First-principles data

a Sn monomer on Pt(111) was studied in r2SCAN+rVV10 (remark: the program warned about an electronic state), where its distance to the nearest Pt atom (at its lowest site) equals 2.64 Å, its height above the clean surface's outermost atom (at its lowest site) equals 2.13 Å, its Bader charge (at its lowest site) equals 0.83 e, its magnitude of its Hirshfeld spin moment (at its lowest site) equals 0.00 μB and its energy in the hcp hollow less that in the fcc hollow equals -0.002 eV.